Simulation summary

GGA-PBE gives wurtzite CdO (P6_3mc, #186) a GH of 18.37 GPa, a VRH-averaged elastic modulus E of 51.55 GPa, a c11 of 120.2 GPa, a c12 of 83.62 GPa, a c13 of 73.97 GPa and a c33 of 102.8 GPa.
GLLB-SC gives In2AlP2As (Imm2, #44) a mh* (harmonic average over directions) of 0.236 mₑ.
GGA-PBE predicts that PtPdSi2 (Pmc2_1, #26) (-1% biaxial strain in the (001) plane) has a volume per atom of 15 Å³ per atom.
GGA-PBEsol gives Sr2ZrHfO6 (P4mm) a heat of formation of -3.4 eV per atom.
EAM (force field) predicts that W2Co3Ag (R-3m, #166) has a volume per atom of 14 Å³ per atom.
MACE-MPA-0 (machine-learned potential) predicts that Mn2FeNi (P4/mmm) has a compression modulus of 131 GPa.
GGA-PBE predicts that TiWN2 (P4/mmm) has a lattice parameter a of 3.047 angstrom, a unit cell dimension c of 4.281 angstrom, a density ρ of 10.85 g/cm³ and a mean nearest-neighbour (NN) spacing of 2.141 angstrom.
vdW-DF-cx predicts that InSnTe2 (P4/mmm, #123) has a volume per atom of 31 Å³ per atom.
PBE+U predicts that Gd4Co7Ge6 (Im-3m) has a magnetization M of 1.7 Bohr magnetons per atom.
HSE06@PBE predicts that vacancy-ordered double perovskite Cs2SnI6 (+0.5% biaxial strain in the (110) plane) has a calculated Eg of 1.0 eV.
GGA-PBEsol gives LiBaP (P-62m, #189) a volume per atom of 25 Å³ per atom.
GGA-PBEsol predicts that PtPd2NiSi4 (Pm, #6) (+0.75% biaxial strain in the (001) plane) has a volume per atom of 14 Å³ per atom.
GGA-PBE predicts that AlW3 (Fm-3m, #225) has a density of states within about 0.2 eV of the Fermi energy of 0.842 states/eV per atom and a mean Fermi velocity ⟨vF⟩ of 4.521 10⁵ m/s.
GGA-PBEsol predicts that BC2N (Pmm2) has a volume per atom of 6 Å³ per atom.
GGA-PBE predicts that RbAsF6 (R-3, #148) (-2.4% uniaxial strain along [0001], other dimensions held) has an electron band mass of 1.06 mₑ.
r²SCAN gives PtGe (F-43m, #216) a calculated Eg of 0.0 eV. Experiment gives PtGe (B31, Pnma) a band gap of 0 eV (a metal, no gap).
rev-vdW-DF2 predicts that AuO2 (R-3m, #166) has a density of states within about 0.2 eV of the Fermi energy of 0.808 states/eV per atom, a mean Fermi velocity ⟨vF⟩ of 2.236 10⁵ m/s and an energy difference E − E(Fmmm, form 1) of -87.92 meV/atom.
r²SCAN gives YScN2 (P4/mmm) (remark: doubtful) an electron band mass of 0.23 mₑ.
GGA-PBEsol predicts that LaMnAg2 (P4/mmm, #123) has a density of states within about 0.2 eV of the Fermi energy of 0.730 states/eV per atom, a mean Fermi velocity ⟨vF⟩ of 4.095 10⁵ m/s, a spin polarisation of the electronic states near the Fermi level of -19.71 % and a largest local spin magnetic moment μ_spin of 3.891 μB.
GGA-PBE predicts that Co5Ge2Si3 (P4/mmm, #123) (+2.25% biaxial strain in the (001) plane) has a density of states within about 0.2 eV of the Fermi energy of 0.778 states/eV per atom, a spin polarisation of the electronic states near the Fermi level of -26.44 % and a largest local spin magnetic moment μ_spin of 0.623 μB.
GGA-PBE gives B1 AgF (-1% biaxial strain in the (110) plane) (remark: doubtful) a density of states within about 0.2 eV of the Fermi energy of 0.179 states/eV per atom.
r²SCAN gives HfNiSi (F-43m) (at 4 GPa) a volume per atom of 15 Å³ per atom.
PBE+D3(BJ) gives WMoS3Se (P3m1, #156) a calculated direct gap Eg,dir of 0.990 eV.
WC predicts that 4H-ZnS (P6_3mc, #186) has a calculated direct gap Eg,dir of 2.009 eV. As measured, ZnS (P63mc) has a band gap of 3.85 eV (4H).
GGA-PBEsol predicts that Nb2Co2CuAg (Pmma, #51) (+1.5% shear strain between [100] and [010]) has a mean nearest-neighbour (NN) spacing of 2.486 angstrom, a min. Ag–1NN distance of 2.491 angstrom and a first-shell Ag bond distance (max.) of 2.517 angstrom.
GGA-PBEsol predicts that GaB5P3As3 (P3m1, #156) (+1.5% uniaxial strain along [0001], other dimensions held) has a density of states within about 0.4 eV of the Fermi energy of 0.186 states/eV per atom.
r²SCAN predicts that ScNiP (F-43m) has an electron band mass of 1.09 mₑ.
SCAN predicts that TiNbMo2 (Imm2, #44) (+0.8% uniaxial strain along [100]) has a calculated Eg of 0.0 eV.
r²SCAN gives Na2Cu2TeO6 (C2/m, #12) (+1.5% uniaxial strain along [001]) a largest local spin magnetic moment μ_spin of 0.649 μB.
rev-vdW-DF2 gives MoPt2Se6 (P-3m1, #164) a heat of formation of -0.3 eV per atom.
GGA-PBEsol gives MgSnAs2 (R3m, #160) (+1.5% uniaxial strain along [11-20]) a volume per atom of 28 Å³ per atom.
GGA-PBEsol gives GeSi4C5 (I-4m2, #119) (-1.2% uniaxial strain along [110]) a lattice parameter a of 3.097 angstrom, a unit cell dimension c of 22.05 angstrom, a density ρ of 3.848 g/cm³, a mean nearest-neighbour (NN) spacing of 1.894 angstrom, a min. Si–1NN distance of 1.882 angstrom and a first-shell Si bond distance (max.) of 1.891 angstrom.